r²SCAN molecular dynamics run on W(110) loaded with 14.2 F per nm², starting from the bare surface, one impact of a neutral 15 eV Ar atom, incident along the normal, on a line that passes 1.68 Å from F 1.6 Å above the top and 1.37 Å from F 1.3 Å above the top, slab at 0 K (remark: not checked against measurements; one trajectory, not a mean) finished: E_kin(reflected Ar) = 4.88 eV, energy ratio E_1/E_0 of the scattered Ar projectile = 32.6 %, angle of reflection θ_r of Ar relative to the normal = 13 degrees, scattering angle of reflected Ar relative to the incident direction = 167 degrees
r²SCAN molecular dynamics run on bare Mo(110), one impact of a neutral 50 eV Ar atom, incident along the normal, aimed at a point 0.1 Å from the highest Mo atom, on a line that passes 0.10 Å from Mo at the top and 1.47 Å from Mo 2.1 Å below the top, slab at 0 K (remark: one trajectory, not a mean) finished: E_kin(reflected Ar) = 11.59 eV, energy ratio E_1/E_0 of the scattered Ar projectile = 23.2 %, angle of reflection θ_r of Ar relative to the normal = 15 degrees, scattering angle of reflected Ar relative to the incident direction = 165 degrees
r²SCAN molecular dynamics run on Si(100)-(2×1) surface with all dimers doubly occupied by Br (one per dimer atom), one impact of a neutral 50 eV Ar atom, incident at 75° from the normal, on a line that passes 1.18 Å from Br 2.1 Å above the top and 0.66 Å from Br 2.1 Å above the top, slab at 0 K (remark: not checked against measurements; one trajectory, not a mean) finished: E_kin(reflected Ar) = 45.95 eV, energy ratio E_1/E_0 of the scattered Ar projectile = 91.9 %, angle of reflection θ_r of Ar relative to the normal = 75 degrees, scattering angle of reflected Ar relative to the incident direction = 35 degrees
r²SCAN molecular dynamics run on clean Cu(100), one impact of a neutral 25 eV Ar atom, θ = 0°, trajectory passing 0.95 Å from one outermost Cu and 1.75 Å from a second outermost Cu, substrate at 0 K (remark: one trajectory, not a mean) finished: E_kin(reflected Ar) = 3.29 eV, energy ratio E_1/E_0 of the scattered Ar projectile = 13.2 %, angle of reflection θ_r of Ar relative to the normal = 12 degrees, scattering angle of reflected Ar relative to the incident direction = 168 degrees
r²SCAN molecular dynamics run on uncovered TiN(100) substrate, one impact of a neutral 25 eV Ar atom, incidence angle 0° from the normal, aiming point displaced 0.1 Å from the centre of the widest gap between the outermost atoms, closest approach of the incident line 1.40 Å to one topmost N and 1.58 Å to another, substrate temperature 0 K (remark: not checked against measurements; one trajectory, not a mean) finished: E_kin(reflected Ar) = 3.97 eV, energy ratio E_1/E_0 of the scattered Ar projectile = 15.9 %, angle of reflection θ_r of Ar relative to the normal = 2 degrees, scattering angle of reflected Ar relative to the incident direction = 178 degrees
r²SCAN molecular dynamics run on α-Al2O3(0001) hydroxylated to 15.3 bridging OH per nm², one impact of a neutral 25 eV Ar atom, normal incidence, impact parameter 1.44 Å to H (0.8 Å above the top) and 0.95 Å to O (at the top), slab at 0 K (remark: not checked against measurements; the total energy wasn't well conserved; one trajectory, not a mean) finished: E_kin(reflected Ar) = 4.54 eV, energy ratio E_1/E_0 of the scattered Ar projectile = 18.1 %
r²SCAN molecular dynamics run on uncovered MgO(100) substrate, one impact of a neutral 50 eV Ar atom, incident along the normal, on a line that passes 1.09 Å from O at the top and 1.11 Å from Mg at the top, slab at 0 K (remark: not checked against measurements; the total energy wasn't well conserved; one trajectory, not a mean) finished: E_kin(reflected Ar) = 7.72 eV, energy ratio E_1/E_0 of the scattered Ar projectile = 15.4 %
r²SCAN molecular dynamics run on Cl/Si0.5Ge0.5(100)-(2×1) at a coverage of 1 Cl per dimer atom, one impact of a neutral 50 eV Ar atom, normal incidence, aim point 0.1 Å from the highest-lying Si, line–atom distances 0.64 Å (Cl, 1.9 Å above top) and 0.10 Å (Si, at top), 0 K slab (remark: not checked against measurements; the slab is thin for this impact; one trajectory, not a mean) finished: E_kin(reflected Ar) = 1.40 eV, energy ratio E_1/E_0 of the scattered Ar projectile = 2.8 %, angle of reflection θ_r of Ar relative to the normal = 33 degrees, scattering angle of reflected Ar relative to the incident direction = 147 degrees
RPBE molecular dynamics run on GaN(0001), with three Cl for every four top Ga atoms, one impact of a neutral 15 eV Ar atom, incident along the normal, aimed at a point 0.1 Å from the highest atom, which is Cl, on a line that passes 0.13 Å from Cl 2.1 Å above the top and 0.40 Å from Ga at the top, slab at 0 K (remark: not checked against measurements; one trajectory, not a mean) finished: E_kin(reflected Ar) = 1.97 eV, energy ratio E_1/E_0 of the scattered Ar projectile = 13.1 %